DFT results

Calculations on TlTi5O4Te2 (P4/mmm) with r2SCAN yield a Wulff-averaged surface energy of 0.38 J/m^2, a percentage of total facet area from the dominant form in the equilibrium morphology of 67 %, a Wulff shape flatness of 4.42, a crystal elongation from the Wulff construction of 1 and a nanoparticle formation energy (size 5 nm) of -1.987 eV atom⁻¹.

With r²SCAN+rVV10, we obtain for Sr2MnTiO6 (Fm-3m) a Wulff-averaged surface energy of 1.61 J/m^2, a Wulff shape flatness of 1, a crystal elongation from the Wulff construction of 1, a sphericity Ψ of the equilibrium particle shape of 0.98 and a nanoparticle formation energy (size 5 nm) of -2.989 eV atom⁻¹.

Calculations on potassium metaniobate (P2/c) with r2SCAN (remark: with most of the surface rearranged) yield a Wulff-averaged surface energy of 0.44 J/m^2, a percentage of total facet area from the dominant form in the equilibrium morphology of 29 %, a Wulff shape flatness of 1.12, a crystal elongation from the Wulff construction of 2.01, a sphericity Ψ of the equilibrium particle shape of 0.85 and a nanoparticle formation energy (size 5 nm) of -2.675 eV atom⁻¹.

Calculations on La4Ir3 (I-43d) (face: (1 0 0)) with r²SCAN+rVV10 yield a Wulff-averaged surface energy of 1.16 J/m^2, a Wulff shape flatness of 1, a crystal elongation from the Wulff construction of 1, a sphericity Ψ of the equilibrium particle shape of 0.97, a nanoparticle formation energy (size 5 nm) of -0.494 eV atom⁻¹ and an area fraction of {100} facets in the Wulff shape of 16 %.